Relaxed structures from a DFT study of an adlayer of Me-amd on Co/Si-terminated CoSi2(110)

They can include metastable forms and reference structures, such as a clean host or a free molecule. Learned potentials proposed many of the starting structures, and made any amorphous part.

A slab (C16Co40H36N8Si80), relaxed in rev-vdW-DF2 with the first 72 atoms held:
180
Lattice="13.1029 0 0 -4.3676 12.3535 0 0 0 25" pbc="T T F"
Co 0 0 6
Co 6.551 0 6
Si 2.184 0.772 6
Si 8.735 0.772 6
Si 0 2.316 6
Si 6.551 2.316 6
Co 2.184 3.088 6
Co 8.735 3.088 6
Si 4.368 3.861 6
Si 10.919 3.861 6
Si 2.184 5.405 6
Si 8.735 5.405 6
Co -2.184 6.177 6
Co 4.368 6.177 6
Si 0 6.949 6
Si 6.551 6.949 6
Si -2.184 8.493 6
Si 4.368 8.493 6
Co 0 9.265 6
Co 6.552 9.265 6
Si 2.184 10.037 6
Si 8.735 10.037 6
Si 0 11.581 6
Si 6.551 11.581 6
Co 3.276 0 7.891
Co 9.827 0 7.891
Si 5.46 0.772 7.891
Si 12.011 0.772 7.891
Si 3.276 2.316 7.891
Si 9.827 2.316 7.891
Co -1.092 3.088 7.891
Co 5.459 3.088 7.891
Si 1.092 3.861 7.891
Si 7.643 3.861 7.891
Si -1.092 5.405 7.891
Si 5.46 5.405 7.891
Co 1.092 6.177 7.891
Co 7.643 6.177 7.891
Si 3.276 6.949 7.891
Si 9.827 6.949 7.891
Si 1.092 8.493 7.891
Si 7.643 8.493 7.891
Co -3.276 9.265 7.891
Co 3.276 9.265 7.891
Si -1.092 10.037 7.891
Si 5.46 10.037 7.891
Si -3.276 11.581 7.891
Si 3.276 11.581 7.891
Co 0 0 9.783
Co 6.551 0 9.783
Si 2.184 0.772 9.783
Si 8.735 0.772 9.783
Si 0 2.316 9.783
Si 6.551 2.316 9.783
Co 2.184 3.088 9.783
Co 8.735 3.088 9.783
Si 4.368 3.861 9.783
Si 10.919 3.861 9.783
Si 2.184 5.405 9.783
Si 8.735 5.405 9.783
Co -2.184 6.177 9.783
Co 4.368 6.177 9.783
Si 0 6.949 9.783
Si 6.551 6.949 9.783
Si -2.184 8.493 9.783
Si 4.368 8.493 9.783
Co 0 9.265 9.783
Co 6.552 9.265 9.783
Si 2.184 10.037 9.783
Si 8.735 10.037 9.783
Si 0 11.581 9.783
Si 6.551 11.581 9.783
Co 3.281 0.029 11.587
Co -1.064 3.111 11.598
Si 7.642 3.879 11.64
Co 7.653 6.178 11.592
Si 1.115 8.495 11.65
Co 3.273 9.274 11.589
Si -3.266 11.582 11.65
Co 9.787 0.016 11.745
Si 5.473 0.745 11.727
Si 12.009 0.792 11.659
Si 3.247 2.333 11.73
Si 9.856 2.34 11.652
Si -1.131 5.42 11.733
Si 5.444 5.466 11.746
Si 9.851 6.915 11.73
Si 3.313 6.953 11.73
Si 7.637 8.472 11.665
Co -3.246 9.238 11.742
Si 5.449 10.024 11.658
Si -1.071 10.07 11.662
Si 3.222 11.589 11.744
Co 5.429 3.117 11.776
Si 1.138 3.813 11.756
Co 1.11 6.131 11.785
Si 6.686 2.238 13.399
Si -0.099 7.084 13.41
Si 8.634 10.067 13.425
Si 6.611 11.489 13.421
Si 2.177 0.673 13.493
Si -0.05 2.31 13.51
Co 8.761 3.111 13.473
Si 10.954 3.808 13.51
Si 8.669 5.396 13.507
Si 4.316 8.646 13.532
Co 6.532 9.219 13.536
Co 0.045 9.324 13.49
Si 2.236 9.957 13.549
Si -0.09 11.624 13.525
Co 8.718 12.339 13.512
Si 8.712 0.79 13.642
Si 4.327 3.929 13.64
Si 2.286 5.38 13.63
Si 6.688 6.912 13.551
Si -2.135 8.51 13.636
Co 2.203 3.002 13.676
Co 10.888 6.191 13.7
Co 4.413 6.318 13.683
Co 2.164 12.328 13.709
H 0.153 4.701 15.331
N 9.015 0.482 15.44
H 10.838 1.502 15.371
N 4.697 3.492 15.395
H 6.456 4.622 15.372
N 1.918 5.817 15.381
N -2.551 8.708 15.427
H -2.095 10.747 15.39
N 2.533 2.688 15.613
N 10.532 6.401 15.633
N 4.077 6.621 15.622
N 2.441 12.17 15.655
H 0.543 2.179 16.032
H 10.839 4.372 16.048
C 0.692 5.356 16.03
C 10.243 0.933 16.097
C 3.723 2.916 16.143
C 5.917 3.954 16.057
C 2.878 6.405 16.135
H 6.067 7.102 16.075
C -2.495 10.008 16.097
H 0.407 12.155 16.121
C 7.996 0.006 16.201
C 10.348 7.594 16.173
H 6.596 3.117 16.302
H 0.02 6.192 16.286
H 10.864 0.088 16.443
H -3.494 10.358 16.41
C 1.536 2.062 16.483
C 10.354 5.242 16.507
C 5.066 7.251 16.497
H 1.231 10.631 16.483
C 1.343 11.732 16.511
H 1.713 0.975 16.595
H 9.284 4.985 16.631
H 4.909 8.344 16.569
H 10.021 1.602 16.947
H 0.915 4.77 16.937
H 5.688 4.522 16.973
H -1.821 9.978 16.971
H 1.514 2.519 17.486
H 10.798 5.401 17.504
C 2.536 6.832 17.543
H 5.051 6.824 17.514
C 4.036 2.533 17.57
C 9.9 7.748 17.606
H 1.459 12.057 17.557
H 5.113 2.421 17.727
H 1.455 6.934 17.677
C 3.898 12.045 17.654
H 3.554 1.582 17.829
H 3 7.801 17.768
H 9.427 8.721 17.771
H 4.963 11.854 17.821
H 9.173 6.967 17.862
H 3.342 11.152 17.962
H 7.966 0.521 18.316
H 3.669 3.295 18.28
H 2.903 6.107 18.29
H -2.357 7.659 18.308

A slab (C16Co40H36N8Si80), relaxed in rev-vdW-DF2 with the first 72 atoms held:
180
Lattice="13.1029 0 0 -4.3676 12.3535 0 0 0 25" pbc="T T F"
Co 0 0 6
Co 6.551 0 6
Si 2.184 0.772 6
Si 8.735 0.772 6
Si 0 2.316 6
Si 6.551 2.316 6
Co 2.184 3.088 6
Co 8.735 3.088 6
Si 4.368 3.861 6
Si 10.919 3.861 6
Si 2.184 5.405 6
Si 8.735 5.405 6
Co -2.184 6.177 6
Co 4.368 6.177 6
Si 0 6.949 6
Si 6.551 6.949 6
Si -2.184 8.493 6
Si 4.368 8.493 6
Co 0 9.265 6
Co 6.552 9.265 6
Si 2.184 10.037 6
Si 8.735 10.037 6
Si 0 11.581 6
Si 6.551 11.581 6
Co 3.276 0 7.891
Co 9.827 0 7.891
Si 5.46 0.772 7.891
Si 12.011 0.772 7.891
Si 3.276 2.316 7.891
Si 9.827 2.316 7.891
Co -1.092 3.088 7.891
Co 5.459 3.088 7.891
Si 1.092 3.861 7.891
Si 7.643 3.861 7.891
Si -1.092 5.405 7.891
Si 5.46 5.405 7.891
Co 1.092 6.177 7.891
Co 7.643 6.177 7.891
Si 3.276 6.949 7.891
Si 9.827 6.949 7.891
Si 1.092 8.493 7.891
Si 7.643 8.493 7.891
Co -3.276 9.265 7.891
Co 3.276 9.265 7.891
Si -1.092 10.037 7.891
Si 5.46 10.037 7.891
Si -3.276 11.581 7.891
Si 3.276 11.581 7.891
Co 0 0 9.783
Co 6.551 0 9.783
Si 2.184 0.772 9.783
Si 8.735 0.772 9.783
Si 0 2.316 9.783
Si 6.551 2.316 9.783
Co 2.184 3.088 9.783
Co 8.735 3.088 9.783
Si 4.368 3.861 9.783
Si 10.919 3.861 9.783
Si 2.184 5.405 9.783
Si 8.735 5.405 9.783
Co -2.184 6.177 9.783
Co 4.368 6.177 9.783
Si 0 6.949 9.783
Si 6.551 6.949 9.783
Si -2.184 8.493 9.783
Si 4.368 8.493 9.783
Co 0 9.265 9.783
Co 6.552 9.265 9.783
Si 2.184 10.037 9.783
Si 8.735 10.037 9.783
Si 0 11.581 9.783
Si 6.551 11.581 9.783
Si 5.435 0.753 11.648
Co 11.992 3.063 11.593
Si 1.069 3.842 11.649
Co 7.624 6.152 11.593
Si 9.805 6.932 11.649
Co 3.259 9.24 11.592
Si 5.439 10.019 11.647
Si 3.272 11.556 11.65
Co -1.111 12.324 11.597
Si 12.059 0.757 11.731
Si 3.269 2.286 11.653
Si 7.689 3.846 11.73
Si -1.098 5.377 11.654
Si 3.323 6.934 11.732
Si 1.07 8.521 11.745
Si 7.641 8.466 11.652
Si -1.037 10.018 11.737
Co 9.826 0.022 11.758
Si 9.799 2.345 11.752
Co 5.455 3.111 11.759
Si 5.432 5.435 11.753
Co 1.089 6.197 11.762
Co -3.272 9.287 11.762
Si -3.304 11.611 11.751
Si 6.66 2.205 13.408
Si 2.294 5.295 13.414
Si -2.063 8.385 13.411
Si 6.662 11.47 13.408
Si 2.267 0.762 13.533
Si -0.043 2.354 13.507
Co 2.158 3.046 13.485
Si 11.002 3.848 13.53
Si 8.688 5.445 13.509
Co 10.888 6.133 13.484
Si 6.636 6.94 13.533
Si 4.329 8.535 13.507
Co 6.529 9.223 13.483
Si 2.283 10.036 13.524
Si -0.048 11.616 13.517
Co 2.157 12.314 13.481
Si 8.71 0.767 13.648
Si -0.03 6.943 13.649
Si 8.713 10.032 13.649
Co 0.014 0.004 13.711
Co 8.749 3.093 13.709
Si 4.344 3.856 13.651
Co 4.382 6.183 13.71
Co 0.043 9.261 13.718
H 0.248 4.656 15.311
N 9.118 0.588 15.446
H 4.463 1.61 15.381
N 4.756 3.679 15.447
H 8.83 7.78 15.373
N 9.111 9.851 15.448
H 4.456 10.872 15.378
N 0.283 6.742 15.461
N 8.942 2.885 15.655
N 4.574 5.976 15.656
N 0.321 9.05 15.657
N -4.165 12.149 15.657
H 0.872 11.05 15.942
H 12.466 1.649 16.124
C 4.781 2.371 16.104
H 8.081 4.727 16.133
C 0.295 5.423 16.093
H 3.682 7.802 16.137
C 9.137 8.541 16.101
C 4.774 11.633 16.102
C 9.172 1.71 16.21
C 4.805 4.802 16.212
C 0.343 7.858 16.231
C 9.163 10.972 16.213
H 5.795 2.099 16.448
H 9.824 4.651 16.432
H 5.43 7.759 16.422
H 5.789 11.359 16.445
C 0.149 0.981 16.506
H 1.101 1.545 16.452
C 8.883 4.072 16.503
C 4.5 7.163 16.502
H 10.15 8.273 16.453
C 0.439 10.222 16.52
H -0.582 5.272 16.748
H 1.222 5.257 16.669
H 8.43 8.497 16.947
H -0.554 10.556 16.878
H 4.08 2.333 16.956
H 4.073 11.595 16.953
H 1.092 10.047 17.39
H -0.076 0.752 17.558
H 8.679 3.842 17.56
H 4.31 6.931 17.561
C 9.513 1.567 17.676
C 5.141 4.659 17.679
C 0.416 7.716 17.734
C -3.613 10.83 17.682
H 10.086 0.651 17.855
H 5.719 3.746 17.858
H -3.054 9.907 17.87
H 10.119 2.415 18.016
H 5.741 5.51 18.023
H -3 11.672 18.024
H 0.105 6.723 18.068
H 1.447 7.881 18.09
H -0.224 8.46 18.226
H 8.608 1.522 18.305
H 4.233 4.607 18.304
H 8.579 10.798 18.303

A slab (C16Co40H36N8Si80), relaxed in rev-vdW-DF2 with the first 72 atoms held:
180
Lattice="13.1029 0 0 -4.3676 12.3535 0 0 0 25" pbc="T T F"
Co 0 0 6
Co 6.551 0 6
Si 2.184 0.772 6
Si 8.735 0.772 6
Si 0 2.316 6
Si 6.551 2.316 6
Co 2.184 3.088 6
Co 8.735 3.088 6
Si 4.368 3.861 6
Si 10.919 3.861 6
Si 2.184 5.405 6
Si 8.735 5.405 6
Co -2.184 6.177 6
Co 4.368 6.177 6
Si 0 6.949 6
Si 6.551 6.949 6
Si -2.184 8.493 6
Si 4.368 8.493 6
Co 0 9.265 6
Co 6.552 9.265 6
Si 2.184 10.037 6
Si 8.735 10.037 6
Si 0 11.581 6
Si 6.551 11.581 6
Co 3.276 0 7.891
Co 9.827 0 7.891
Si 5.46 0.772 7.891
Si 12.011 0.772 7.891
Si 3.276 2.316 7.891
Si 9.827 2.316 7.891
Co -1.092 3.088 7.891
Co 5.459 3.088 7.891
Si 1.092 3.861 7.891
Si 7.643 3.861 7.891
Si -1.092 5.405 7.891
Si 5.46 5.405 7.891
Co 1.092 6.177 7.891
Co 7.643 6.177 7.891
Si 3.276 6.949 7.891
Si 9.827 6.949 7.891
Si 1.092 8.493 7.891
Si 7.643 8.493 7.891
Co -3.276 9.265 7.891
Co 3.276 9.265 7.891
Si -1.092 10.037 7.891
Si 5.46 10.037 7.891
Si -3.276 11.581 7.891
Si 3.276 11.581 7.891
Co 0 0 9.783
Co 6.551 0 9.783
Si 2.184 0.772 9.783
Si 8.735 0.772 9.783
Si 0 2.316 9.783
Si 6.551 2.316 9.783
Co 2.184 3.088 9.783
Co 8.735 3.088 9.783
Si 4.368 3.861 9.783
Si 10.919 3.861 9.783
Si 2.184 5.405 9.783
Si 8.735 5.405 9.783
Co -2.184 6.177 9.783
Co 4.368 6.177 9.783
Si 0 6.949 9.783
Si 6.551 6.949 9.783
Si -2.184 8.493 9.783
Si 4.368 8.493 9.783
Co 0 9.265 9.783
Co 6.552 9.265 9.783
Si 2.184 10.037 9.783
Si 8.735 10.037 9.783
Si 0 11.581 9.783
Si 6.551 11.581 9.783
Si 5.437 0.753 11.648
Co 11.992 3.063 11.594
Si 1.069 3.842 11.648
Co 7.625 6.151 11.594
Si 9.804 6.93 11.648
Co 3.257 9.24 11.594
Si 5.437 10.019 11.648
Co -1.111 12.328 11.594
Si 12.06 0.757 11.732
Si 3.271 2.288 11.652
Si 7.692 3.845 11.732
Si -1.097 5.377 11.652
Si 3.325 6.934 11.732
Si 7.639 8.465 11.652
Si -1.043 10.022 11.732
Si 3.271 11.553 11.652
Co 9.826 0.021 11.759
Si 9.8 2.346 11.752
Co 5.459 3.11 11.759
Si 5.433 5.434 11.752
Co 1.091 6.198 11.759
Si 1.065 8.522 11.752
Co -3.276 9.287 11.759
Si -3.303 11.611 11.752
Si 6.664 2.205 13.408
Si 2.297 5.294 13.408
Si -2.071 8.382 13.408
Si 6.665 11.47 13.408
Si 2.271 0.764 13.531
Si -0.043 2.357 13.51
Co 2.159 3.046 13.483
Si 11.006 3.853 13.531
Si 8.693 5.445 13.509
Co 10.894 6.135 13.483
Si 6.638 6.941 13.531
Si 4.325 8.534 13.509
Co 6.526 9.223 13.483
Si 2.271 10.029 13.531
Si -0.043 11.622 13.51
Co 2.159 12.312 13.483
Si -0.024 6.942 13.65
Si 8.711 10.03 13.65
Co 0.018 0.003 13.712
Si 8.712 0.765 13.65
Co 8.753 3.092 13.712
Si 4.344 3.853 13.65
Co 4.385 6.18 13.712
Co 0.018 9.268 13.712
N 9.129 0.585 15.445
H 4.452 1.606 15.385
N 4.761 3.673 15.445
H 0.081 4.694 15.384
N 0.393 6.761 15.445
H 8.815 7.782 15.385
N 9.128 9.849 15.445
H 4.45 10.871 15.387
N 8.964 2.884 15.657
N 4.597 5.972 15.657
N 0.231 9.059 15.657
N -4.136 12.148 15.657
H -0.568 1.664 16.13
C 4.786 2.365 16.103
H 8.158 4.75 16.128
C 0.416 5.452 16.102
H 3.789 7.838 16.129
C 9.151 8.541 16.102
H -0.568 10.929 16.128
C 4.787 11.631 16.103
C 9.2 1.707 16.208
C 4.831 4.795 16.208
C 0.464 7.882 16.208
C 9.201 10.971 16.208
H 5.804 2.086 16.432
H 1.433 5.172 16.431
H 10.169 8.259 16.43
H 5.805 11.35 16.43
C 0.204 0.979 16.509
H 1.166 1.524 16.459
C 8.931 4.068 16.509
H 9.891 4.616 16.461
C 4.564 7.156 16.509
H 5.523 7.706 16.458
C 0.202 10.244 16.51
H 1.165 10.788 16.462
H 4.098 2.334 16.965
H -0.273 5.421 16.964
H 8.464 8.511 16.966
H 4.102 11.601 16.968
H -0.028 0.749 17.561
H 8.698 3.837 17.56
H 4.334 6.926 17.561
H -0.032 10.014 17.561
C 9.57 1.563 17.666
C 5.197 4.652 17.668
C 0.83 7.738 17.668
C -3.533 10.827 17.666
H 10.158 0.654 17.829
H 5.778 3.738 17.835
H 1.408 6.823 17.835
H -2.954 9.912 17.832
H 10.173 2.418 17.997
H 5.805 5.502 17.998
H 1.441 8.587 17.997
H -2.922 11.676 17.995
H 8.678 1.506 18.313
H 4.303 4.602 18.312
H -0.064 7.692 18.312
H 8.678 10.78 18.313

A slab (C20Co40H45N10Si80), relaxed in rev-vdW-DF2 with the first 72 atoms held:
195
Lattice="13.1029 0 0 -4.3676 12.3535 0 0 0 25" pbc="T T F"
Co 0 0 6
Co 6.551 0 6
Si 2.184 0.772 6
Si 8.735 0.772 6
Si 0 2.316 6
Si 6.551 2.316 6
Co 2.184 3.088 6
Co 8.735 3.088 6
Si 4.368 3.861 6
Si 10.919 3.861 6
Si 2.184 5.405 6
Si 8.735 5.405 6
Co -2.184 6.177 6
Co 4.368 6.177 6
Si 0 6.949 6
Si 6.551 6.949 6
Si -2.184 8.493 6
Si 4.368 8.493 6
Co 0 9.265 6
Co 6.552 9.265 6
Si 2.184 10.037 6
Si 8.735 10.037 6
Si 0 11.581 6
Si 6.551 11.581 6
Co 3.276 0 7.891
Co 9.827 0 7.891
Si 5.46 0.772 7.891
Si 12.011 0.772 7.891
Si 3.276 2.316 7.891
Si 9.827 2.316 7.891
Co -1.092 3.088 7.891
Co 5.459 3.088 7.891
Si 1.092 3.861 7.891
Si 7.643 3.861 7.891
Si -1.092 5.405 7.891
Si 5.46 5.405 7.891
Co 1.092 6.177 7.891
Co 7.643 6.177 7.891
Si 3.276 6.949 7.891
Si 9.827 6.949 7.891
Si 1.092 8.493 7.891
Si 7.643 8.493 7.891
Co -3.276 9.265 7.891
Co 3.276 9.265 7.891
Si -1.092 10.037 7.891
Si 5.46 10.037 7.891
Si -3.276 11.581 7.891
Si 3.276 11.581 7.891
Co 0 0 9.783
Co 6.551 0 9.783
Si 2.184 0.772 9.783
Si 8.735 0.772 9.783
Si 0 2.316 9.783
Si 6.551 2.316 9.783
Co 2.184 3.088 9.783
Co 8.735 3.088 9.783
Si 4.368 3.861 9.783
Si 10.919 3.861 9.783
Si 2.184 5.405 9.783
Si 8.735 5.405 9.783
Co -2.184 6.177 9.783
Co 4.368 6.177 9.783
Si 0 6.949 9.783
Si 6.551 6.949 9.783
Si -2.184 8.493 9.783
Si 4.368 8.493 9.783
Co 0 9.265 9.783
Co 6.552 9.265 9.783
Si 2.184 10.037 9.783
Si 8.735 10.037 9.783
Si 0 11.581 9.783
Si 6.551 11.581 9.783
Si 5.44 0.811 11.628
Si 9.865 2.318 11.627
Co -1.075 3.109 11.577
Co 5.449 3.108 11.586
Co 1.104 6.205 11.577
Si 3.304 11.566 11.62
Si 12.064 0.79 11.72
Si 3.273 2.359 11.651
Si 1.096 3.893 11.652
Si 7.624 3.857 11.657
Si -1.093 5.429 11.709
Si 5.417 5.414 11.715
Si 3.299 6.898 11.745
Si 9.847 6.902 11.703
Si 1.039 8.503 11.707
Si 7.593 8.525 11.737
Si -1.092 10.04 11.692
Si 5.479 10.014 11.727
Si -3.317 11.593 11.725
Co 5.514 12.335 11.745
Co -1.103 12.352 11.737
Co 7.652 6.173 11.774
Co 3.284 9.226 11.757
Co 9.788 9.26 11.773
Si 8.585 0.853 13.341
Si 2.035 10.162 13.327
Co 6.523 0.034 13.435
Si 2.111 0.955 13.38
Si 6.422 7 13.433
Si -2.069 8.345 13.357
Si 6.535 2.354 13.525
Si -0.035 2.467 13.533
Co 8.75 3.082 13.451
Co 2.183 3.177 13.527
Si 4.402 3.782 13.477
Si 10.938 3.762 13.486
Si 2.061 5.442 13.54
Si 0.129 6.917 13.526
Co 0.046 0.11 13.646
Si 8.838 5.39 13.599
Si 8.691 10.143 13.624
Si -0.022 11.599 13.62
Si 6.597 11.567 13.617
Co -2.087 6.119 13.691
Co 4.333 6.093 13.701
Si 4.281 8.407 13.676
Co -0.044 9.29 13.687
Co 6.477 9.261 13.692
H 10.565 1.53 15.253
H 6.532 5.045 15.306
H 4.062 1.58 15.368
H 8.925 7.961 15.406
N 3.609 8.473 15.418
N 9.332 10.012 15.352
H 3.749 10.564 15.428
N 6.175 11.794 15.404
N 8.584 5.404 15.451
N -0.162 11.848 15.456
N 10.887 5.617 15.621
N 3.937 6.192 15.637
N -0.125 9.55 15.639
N -3.907 12.309 15.596
H -0.135 5.353 15.738
N 6.353 9.506 15.669
C 10.388 0.758 16.013
H -0.001 1.947 16.044
H 6.221 7.449 15.985
H -0.821 7.633 16.006
H -2.57 8.388 16.029
C 9.483 8.707 15.988
C 4.357 0.805 16.088
H 4.523 4.227 16.056
C 7.325 4.981 16.063
C 3.373 9.758 16.073
C -3.625 11.126 16.109
C 9.72 5.338 16.19
C 3.546 7.339 16.163
H 2.301 9.937 16.233
C -0.031 10.735 16.221
C 6.265 10.709 16.211
H 9.363 0.903 16.403
H 5.401 1.007 16.384
H 7.366 3.935 16.413
C -1.018 5.21 16.372
H 0.88 7.847 16.385
C -0.103 8.338 16.439
C 0.595 1.126 16.461
H 1.638 1.491 16.505
C 3.892 5.01 16.494
H -1.06 4.14 16.644
H 2.867 4.593 16.557
C 6.344 8.36 16.576
H 11.107 0.928 16.828
H 7.043 5.635 16.906
H 3.707 0.899 16.974
H 9.084 8.703 17.013
H 3.894 9.829 17.042
H 7.275 8.264 17.156
H -0.885 5.797 17.299
H 5.516 8.41 17.3
H 0.242 0.937 17.489
H 4.256 5.216 17.515
H -0.382 8.492 17.496
C -3.124 10.962 17.526
H 9.68 3.731 17.616
C 9.635 4.836 17.608
C 3.053 7.391 17.592
H -2.42 10.125 17.591
C 0.349 10.928 17.673
C 6.25 10.946 17.702
H 1.24 11.573 17.724
H 2.311 6.597 17.762
H 2.591 8.349 17.843
H -2.614 11.867 17.869
H 5.309 11.425 18.015
H 7.059 11.635 17.988
H 8.693 5.128 18.085
H 10.464 5.207 18.22
H 0.588 9.984 18.17
H 9.154 10.755 18.229
H 3.879 7.215 18.301
H 6.374 10.022 18.274
H -0.438 11.431 18.251

A slab (C20Co40H45N10Si80), relaxed in rev-vdW-DF2 with the first 72 atoms held:
195
Lattice="13.1029 0 0 -4.3676 12.3535 0 0 0 25" pbc="T T F"
Co 0 0 6
Co 6.551 0 6
Si 2.184 0.772 6
Si 8.735 0.772 6
Si 0 2.316 6
Si 6.551 2.316 6
Co 2.184 3.088 6
Co 8.735 3.088 6
Si 4.368 3.861 6
Si 10.919 3.861 6
Si 2.184 5.405 6
Si 8.735 5.405 6
Co -2.184 6.177 6
Co 4.368 6.177 6
Si 0 6.949 6
Si 6.551 6.949 6
Si -2.184 8.493 6
Si 4.368 8.493 6
Co 0 9.265 6
Co 6.552 9.265 6
Si 2.184 10.037 6
Si 8.735 10.037 6
Si 0 11.581 6
Si 6.551 11.581 6
Co 3.276 0 7.891
Co 9.827 0 7.891
Si 5.46 0.772 7.891
Si 12.011 0.772 7.891
Si 3.276 2.316 7.891
Si 9.827 2.316 7.891
Co -1.092 3.088 7.891
Co 5.459 3.088 7.891
Si 1.092 3.861 7.891
Si 7.643 3.861 7.891
Si -1.092 5.405 7.891
Si 5.46 5.405 7.891
Co 1.092 6.177 7.891
Co 7.643 6.177 7.891
Si 3.276 6.949 7.891
Si 9.827 6.949 7.891
Si 1.092 8.493 7.891
Si 7.643 8.493 7.891
Co -3.276 9.265 7.891
Co 3.276 9.265 7.891
Si -1.092 10.037 7.891
Si 5.46 10.037 7.891
Si -3.276 11.581 7.891
Si 3.276 11.581 7.891
Co 0 0 9.783
Co 6.551 0 9.783
Si 2.184 0.772 9.783
Si 8.735 0.772 9.783
Si 0 2.316 9.783
Si 6.551 2.316 9.783
Co 2.184 3.088 9.783
Co 8.735 3.088 9.783
Si 4.368 3.861 9.783
Si 10.919 3.861 9.783
Si 2.184 5.405 9.783
Si 8.735 5.405 9.783
Co -2.184 6.177 9.783
Co 4.368 6.177 9.783
Si 0 6.949 9.783
Si 6.551 6.949 9.783
Si -2.184 8.493 9.783
Si 4.368 8.493 9.783
Co 0 9.265 9.783
Co 6.552 9.265 9.783
Si 2.184 10.037 9.783
Si 8.735 10.037 9.783
Si 0 11.581 9.783
Si 6.551 11.581 9.783
Si 5.44 0.811 11.628
Si 9.865 2.318 11.627
Co -1.075 3.11 11.577
Co 5.449 3.108 11.586
Co 1.104 6.205 11.576
Si 3.304 11.567 11.62
Co 3.265 -0.001 11.737
Si 12.064 0.791 11.72
Si 3.273 2.359 11.65
Si 1.096 3.893 11.652
Si 7.625 3.857 11.657
Si -1.093 5.429 11.709
Si 5.417 5.415 11.715
Si 3.299 6.898 11.745
Si 9.847 6.902 11.703
Si 1.04 8.503 11.706
Si 7.595 8.525 11.736
Si -1.091 10.041 11.693
Si 5.48 10.014 11.728
Si -3.317 11.593 11.724
Co 5.515 12.335 11.746
Co 7.653 6.173 11.774
Co 3.284 9.227 11.757
Co 9.79 9.261 11.773
Si 8.586 0.853 13.343
Si 2.035 10.162 13.326
Co 6.524 0.034 13.435
Si 2.112 0.956 13.379
Si 6.423 6.999 13.432
Si -2.068 8.345 13.357
Si 6.535 2.354 13.525
Si -0.034 2.468 13.532
Co 8.751 3.082 13.452
Co 2.183 3.177 13.526
Si 4.402 3.784 13.478
Si 10.938 3.762 13.486
Si 2.062 5.443 13.54
Si 0.13 6.917 13.525
Co 0.047 0.112 13.646
Si 8.838 5.391 13.599
Si 8.695 10.145 13.626
Si -0.022 11.599 13.62
Si 6.599 11.566 13.618
Co -2.087 6.119 13.691
Co 4.333 6.095 13.701
Si 4.285 8.409 13.673
Co -0.042 9.29 13.687
Co 6.482 9.26 13.691
H 10.566 1.525 15.259
H 6.533 5.045 15.306
H 4.062 1.578 15.368
H 8.939 7.966 15.411
N 3.615 8.48 15.416
N 9.339 10.019 15.354
H 3.763 10.57 15.421
N 6.18 11.789 15.407
N 8.585 5.404 15.452
N -0.159 11.847 15.457
N 10.888 5.617 15.621
N 3.936 6.199 15.638
N -0.118 9.549 15.639
N -3.904 12.316 15.595
H -0.134 5.354 15.738
N 6.362 9.5 15.668
C 10.391 0.751 16.018
H -0.008 1.951 16.044
H 6.22 7.443 15.98
H -0.814 7.632 16.009
H -2.558 8.4 16.033
C 9.493 8.715 15.992
C 4.356 0.804 16.089
H 4.516 4.232 16.058
C 7.326 4.979 16.063
C 3.385 9.768 16.068
C -3.618 11.134 16.108
C 9.721 5.338 16.19
C 3.55 7.348 16.162
H 2.313 9.95 16.23
C -0.025 10.734 16.221
C 6.276 10.703 16.212
H 9.366 0.893 16.409
H 5.401 1.008 16.385
H 7.367 3.932 16.411
C -1.018 5.21 16.372
H 0.89 7.844 16.376
C -0.092 8.336 16.438
C 0.596 1.134 16.458
H 1.636 1.507 16.494
C 3.888 5.018 16.496
H -1.059 4.14 16.642
H 2.863 4.605 16.561
C 6.353 8.352 16.573
H 11.109 0.92 16.834
H 7.045 5.63 16.908
H 3.706 0.897 16.974
H 9.094 8.712 17.017
H 3.908 9.838 17.036
H 7.287 8.248 17.145
H -0.885 5.796 17.299
H 5.53 8.405 17.302
H 0.252 0.943 17.489
H 4.255 5.224 17.516
H -0.363 8.49 17.497
C -3.111 10.973 17.523
H 9.698 3.729 17.615
C 9.639 4.834 17.608
C 3.059 7.404 17.592
H -2.406 10.137 17.587
C 0.36 10.928 17.672
C 6.269 10.936 17.703
H 1.251 11.573 17.72
H 2.316 6.611 17.766
H 2.599 8.363 17.841
H -2.6 11.88 17.862
H 5.329 11.413 18.023
H 7.078 11.626 17.986
H 8.692 5.113 18.083
H 10.461 5.215 18.221
H 0.602 9.984 18.168
H 9.171 10.768 18.231
H 3.886 7.228 18.3
H 6.398 10.012 18.273
H -0.426 11.43 18.252
